WNi3 [P63/mmc], (0001)-oriented surface, film 4.2 angstroms in thickness by TM (remark: doubtful: it includes the strain energy of another functional's geometry) -> specific surface energy 2.72 J/m^2
Zn2BiVO6 [P-1], titanium incorporated on the bismuth sublattice, 1 of 4 replaced by vdW-DF-cx (remark: doubtful: it includes the strain energy of another functional's geometry) -> substitutional energy -3.52 eV
NaGaBr4 [Pnma], S substituting for Br (site 1 of 3), 1 in 16 by r2SCAN+D3(BJ)-ATM -> net μ_spin per cell 1 Bohr magnetons, largest on-site spin moment 0.594 Bohr magnetons
YZn3N3 [P63/mmc] by DFT-LDA -> calculated largest gap near E_F 0.642 eV, calculated gap between the highest occupied and lowest unoccupied levels 0.642 eV
TiTa2W2Mo4 [C2/m], (100) surface, 19.2 Å film by r²SCAN -> electron work function 4.28 eV
ordered Hg0.4Zn0.6Se0.6Te0.4 [Cm], (010)-oriented surface, film 4.2 angstroms in thickness by r2SCAN+D3(BJ)-ATM -> calculated band-gap energy 2.10 eV
CaNi2Ga2 [P4/nmm], (100)-oriented surface, film 6.2 angstroms in thickness by HISS -> calculated band-gap energy 0.00 eV
SnGeO4 [I41md], (100) surface, 9.8 Å film by optB88-vdW -> specific surface energy 1.14 J/m^2
NaLa2TaO6 [R3], neutral antisite sodium on the lanthanum sublattice (site 1 of 2), supercell size: 30 atoms by HSE -> net μ_spin per cell 2 Bohr magnetons
Ti2Ni3Si4 [Cmce] by GGA-PBEsol -> bulk modulus B_0 191 GPa
ZrTa3C4 [Pmmm], hafnium incorporated on the zirconium sublattice, 1 of 4 replaced by PET-MAD-S 1.6 (machine-learned potential) -> substitutional energy -0.19 eV
Fe2HfSi2 [Pbcm], (010)-oriented surface, film 10.4 angstroms in thickness by r²SCAN (remark: doubtful) -> total magnetic moment per atom 0.11 μ_B/atom
SnGe2 [C2/m], (100) surface, 9.0 Å film, hydrogen-capped by rMS-RPBEl -> ionization potential 4.71 eV
HfPd3 [Pm-3m] by WC (remark: doubtful: the average over energy may be far from the value at the Fermi level itself, and can even change the other way) -> mean density of states in a window of roughly ±0.4 eV centred on E_F 0.609 states/eV per atom
Hf2InC MAX phase, neutral carbon vacancy, 32-atom cell, μ_i = μ_i(pure element) by r²SCAN -> E_f 3.82 eV
ordered Zr0.5Ti0.5VN2 [R3m], nickel incorporated on the vanadium sublattice (site 1 of 4), 25% Ni doping by PBEsol+DMFT -> maximum dynamically screened moment of a d shell in the paramagnetic state 1.728 Bohr magnetons, highest instantaneous on-site magnetic moment of the d electrons 1.996 Bohr magnetons
Ru3CoNi2 [Cm] by GGA-PBEsol -> formation energy from the elements 0.10 eV per atom
ScAg8 [I4/mmm], (110)-oriented surface, film 6.1 angstroms in thickness by BLYP -> calculated band-gap energy 0.00 eV
Ca2AuO2Br [R-3m], (11-20)-oriented surface, film 9.4 angstroms in thickness by HSE -> average distance from each atom to its closest neighbor 2.227 Å, slab thickness d between the centres of the outermost atoms 8.344 Å, min. internuclear distance 1.993 Å
La3Se4 [I-43d], bromine incorporated on the selenium sublattice, 1 of 16 replaced by optB88-vdW -> mean density of states in a window of roughly ±0.4 eV centred on E_F 0.610 states/eV per atom
La3Zn2Sn2 [Immm], (100)-oriented surface, film 8.9 angstroms in thickness by GGA-PBEsol -> mean density of states in a window of roughly ±0.2 eV centred on E_F 1.234 states/eV per atom
Ni4Cu3Zn [I4/mmm], (100)-oriented surface, film 5.9 angstroms in thickness by r²SCAN (remark: doubtful: the cells may be in different spin or electronic states, so their differences needn't come from the stated change) -> electron work function 4.98 eV
ordered Sn0.5Ge0.5TaO3 [C2] by mBEEF -> mean atomic volume 16.3 Å³ per atom
VCr2Mn [F-43m] by rMS-RPBEl (remark: doubtful: it includes the strain energy of another functional's geometry) -> formation energy from the elements -0.09 eV per atom
Be12Fe [I4/mmm], neutral iron vacancy, supercell size: 52 atoms, chemical potential limit: Be-rich by r2SCAN+rVV10 (remark: doubtful: it includes the strain energy of another functional's geometry) -> E_f 2.60 eV
NaCdAs [Pnma], (001)-oriented surface, film 12.0 angstroms in thickness by HSE -> calculated band-gap energy 0.48 eV
Ni4AuZn3 [Pmma] by AM05 -> mean density of states in a window of roughly ±0.4 eV centred on E_F 0.616 states/eV per atom
CsVSe2 [C2/c], (001)-oriented surface, film 10.6 angstroms in thickness by GGA-PBEsol -> largest on-site spin moment 1.752 Bohr magnetons
Ba3Sr4O7 [Immm], selenium incorporated on the oxygen sublattice (site 4 of 4), 1 of 14 replaced by r²SCAN -> calculated largest gap near E_F 2.798 eV, calculated gap between the highest occupied and lowest unoccupied levels 2.798 eV
NaIBr3 [P-1], (001)-oriented surface, film 16.1 angstroms in thickness by TM -> ionization potential 6.62 eV
SrLaPSe [R3m], neutral antisite selenium on the phosphorus sublattice, 28-atom cell, μ_i = μ_i(pure element) by WC (remark: doubtful: it includes the strain energy of another functional's geometry) -> E_f -1.54 eV
TiSn3S8 [P-3m1], nitrogen incorporated on the sulfur sublattice (site 3 of 4), 1 of 24 replaced by r2SCAN+rVV10 -> calculated largest gap near E_F 0.747 eV, calculated gap between the highest occupied and lowest unoccupied levels 0.747 eV